First-principles data

Formula  Space group  System  Functional  Remark  Result
PtSe2  R-3m, No. 166  sheet, 1 ML  HSEsol  -  calculated E_g (direct) 2.228 eV
Ru2Pt5AgAl7  Cm, No. 8  neutral point defect V_Pt (site 5 of 5), 45-atom supercell, elemental reference states  DFT-r2SCAN  -  ΔE_f 2.91 eV
Li2WF6  P-31m  neutral H interstitial, 27-atom cell  DFT-r2SCAN  doubtful: the average over energy may be far from the value at the Fermi level itself, and can even change the other way  density of states within about 0.4 eV of the Fermi energy 0.823 states/eV per atom
ScSi  Pnma, No. 62  -  DFT-r2SCAN  -  heat of formation -0.87 eV per atom
Sr4IrO6  R-3c, No. 167  point defect Ni_Ir, on 1 of 4 sublattice sites  r²SCAN+rVV10  -  total spin magnetic moment of the cell 3 Bohr magnetons; largest on-site spin moment 0.544 Bohr magnetons
CsH2I  Pmmn, No. 59  point defect S_I, on 1 of 8 sublattice sites  DFT-PBEsol  -  ΔE_sub 2.76 eV
Zn2Ge3O8  C2/m  -  rigid-ion Morse (force field)  -  incompressibility 165 GPa
Sc2PdCu2  -  (110) film, thickness ≈ 12 Å, indices referred to the ordered cell  DFT-r2SCAN  -  vacuum work function 3.79 eV
NbVO5  Pnma, No. 62  point defect Ga_V, on 1 of 4 sublattice sites  HISS  -  calculated E_LUMO − E_HOMO 0.000 eV; largest on-site spin moment 0.605 Bohr magnetons
Cs4Cl3F  Pm-3m, No. 221  -  DFT-PBEsol  -  maximum zone-centre phonon frequency ω_max of the modelled cell 122.7 cm⁻¹
NaTaN2  I-42d, No. 122  (110)-oriented surface, 3.8 Å thick film  HISS  -  E_vac − E_VBM 4.83 eV
Ba4SbBr5  C2/m  -  r²SCAN+D3(BJ)  -  V/N 39.9 A^3/atom